Computed values

- BeCu2SnSe4 [I-4], Pb substituting for Sn, 1 in 4: DFT-r2SCAN lattice constant a 5.612 Å, unit cell dimension c 11.06 Å, mean dopant–neighbour distance over the 4 closest atoms 2.689 Å, volume change per atom 0.944 %
- Mg₂InBi [P4/mmm], Sb replacing Bi, 1 in 8: DFT-r2SCAN lattice constant a 4.855 Å, unit cell dimension c 4.201 Å, mean dopant–neighbour distance over the 12 closest atoms 3.251 Å, volume change per atom -0.628 %
- NaCl-type stannous selenide: DFT-r2SCAN lattice constant a 6.003 Å [experimental value: a = 6.02 Å (halite, 298 K)]
- rutile tin(IV) oxide, Ru replacing Sn, 1 in 8: DFT-HSE06 lattice constant a 4.720 Å, unit cell dimension c 3.185 Å, mean dopant–neighbour distance over the 6 closest atoms 1.997 Å, volume change per atom -1.579 %
- Cs₃KAg₂Sb₂ [Pm], Au replacing Ag, 1 in 8: DFT-r2SCAN lattice constant a 6.743 Å, length of lattice vector b 6.709 Å, unit cell dimension c 7.500 Å, mean dopant–neighbour distance over the 2 closest atoms 2.665 Å, volume change per atom -0.105 %
- TiIrCoSi [F-43m], As substituting for Si, 1 in 8: DFT-r2SCAN (remark: not the ground state) lattice constant a 5.949 Å, mean dopant–neighbour distance over the 8 closest atoms 2.619 Å, volume change per atom 0.804 %
- double perovskite strontium aluminum tantalate [Fm3̄m], Y replacing Sr, 25% Y: DFT-r2SCAN lattice constant a 7.757 Å, mean dopant–neighbour distance over the 12 closest atoms 2.704 Å, volume change per atom -1.144 %
- Pt₂InS₃ [P3̄m1], Cd replacing In, 25% Cd: DFT-r2SCAN lattice constant a 7.211 Å, unit cell dimension c 5.172 Å, mean dopant–neighbour distance over the 6 closest atoms 2.847 Å, volume change per atom -0.917 %